crystal; system; theory; remark; nearest-neighbor P–Ga distance [angstrom]; k_stretch(P–Ga) for the nearest Ga [eV/Å²]; nearest-neighbor P–As distance [angstrom]; k_stretch(P–As) for the nearest As [eV/Å²]; separation of phosphorus from its 2nd nearest neighbouring gallium atom [angstrom]; P–Ga stretching force constant for the 2nd nearest Ga atom [eV/Å²]
cubic GaAs; P interstitial (Pᵢ), charge state -1; PBEsol; from a small supercell, whose images affect the defect strongly; 2.28; 9.1; 2.30; 8.9; 2.33; 7.7